Simulation summary

Formula	System	Theory	Remark	Reaction energy of passivation with F₂ as the atomic reservoir, E_F at midgap of amorphous InGaZnO₄ (negative if exothermic) [eV]	DFT reaction energy of HF passivation with 1/2 H₂ by-product, E_F at mid-gap in amorphous InGaZnO₄ (negative values exothermic) [eV]
N on O's site with added F near the interface of amorphous SiO2 on amorphous InGaZnO4 (model 2)	6.4 Å into the amorphous InGaZnO4 from interface 1	r²SCAN	one site in one model; its depth differs with its charge; not checked against measurements	-2.39	0.42